LuAu$_2$ (space group I4/mmm, no. 139) | DFT (PBEsol) | crystallographic density D$_x$: 16.32 g cm⁻³ | avg. NN distance r$_{NN}$: 2.929 Å | a-axis lattice constant: 3.620 Å | unit cell dimension c: 8.833 Å | average of the 10 shortest interatomic distances from the Lu site: 2.949 Å; vs measured: a = 3.623, c = 8.875 Å (MoSi2 type)